DFT results

formula & system & method & remark & result \\
\hline
polar orthorhombic (Pca21) HfO2 with Y on 12.5% of the cation sites and compensating vacancies on 3.12% of the O sites, with the dopants filling adjacent cation planes in turn, normal to the polar phase's b axis & stress-free, Hf28Y4O62 cell, single domain, axis 1 the long one and 3 along the polarization as counted from fluorite & HSE06 & not checked against measurements & e33 piezoelectric coefficient -0.92 C/m2; e31 piezoelectric coefficient -1.17 C/m2; e32 piezoelectric coefficient -1.16 C/m2; e15 piezoelectric coefficient -0.12 C/m2; e24 piezoelectric coefficient 0.47 C/m2 \\
Hf0.5Zr0.5O2 (polar orthorhombic, No. 29) doped with Ge and Ce on 3.12% and 3.12% of the cation sites respectively & fully relaxed, one Hf15Zr15GeCeO64 special quasirandom structure (SQS), single-domain, x_1 along the long axis and x_3 along P, with P referenced to fluorite & r²SCAN+rVV10 & not checked against measurements & e33 piezoelectric coefficient -1.62 C/m2; e31 piezoelectric coefficient -1.77 C/m2; e32 piezoelectric coefficient -1.69 C/m2; e15 piezoelectric coefficient -0.26 C/m2; e24 piezoelectric coefficient 0.72 C/m2 \\
europium-doped HfO2 in the polar Pca2_1 phase, Eu on 18.8% of cation sites with compensating V_O on 4.69% of O sites & fully relaxed, one Hf26Eu6O61 special quasirandom structure (SQS), single-domain, x_1 along the long axis and x_3 along P, with P referenced to fluorite & r²SCAN+rVV10 & not checked against measurements; the polar phase is strongly distorted; a more distorted form of the stress-free polar phase is lower; functionals disagree widely & e33 piezoelectric coefficient -1.41 C/m2 \\
ZrO2 (polar orthorhombic, No. 29) doped with Ba and Mo on 3.12% and 3.12% of the cation sites respectively & fully relaxed, one Zr30BaMoO64 special quasirandom structure (SQS), single-domain, x_1 along the long axis and x_3 along P, with P referenced to fluorite & PBEsol & not checked against measurements & e33 piezoelectric coefficient -2.00 C/m2; e31 piezoelectric coefficient -2.70 C/m2; e32 piezoelectric coefficient -1.98 C/m2; e15 piezoelectric coefficient -0.32 C/m2; e24 piezoelectric coefficient 0.91 C/m2 \\
tin-doped Hf0.5Zr0.5O2 in the polar Pca2_1 phase, Sn on 6.25% of cation sites & (111) film, -2% biaxial strain, Hf15Zr15Sn2O64 SQS cell, single domain, axis 1 = long axis, axis 3 ∥ P (fluorite reference) & LDA & not checked against measurements & e33 piezoelectric coefficient -2.17 C/m2; e31 piezoelectric coefficient -1.14 C/m2; e32 piezoelectric coefficient -1.66 C/m2; e15 piezoelectric coefficient -0.12 C/m2; e24 piezoelectric coefficient 0.71 C/m2 \\
wurtzite ZnO with Ca on 25% of the cation sites & (0001) film at -2% biaxial strain, one quasi-random Zn36Ca12O48 cell, single domain & r2SCAN & not checked against measurements & e33 piezoelectric coefficient 1.35 C/m2; e31 piezoelectric coefficient -0.69 C/m2; e15 piezoelectric coefficient -0.54 C/m2; e31,f piezoelectric coefficient of a substrate-clamped film -1.52 C/m2 \\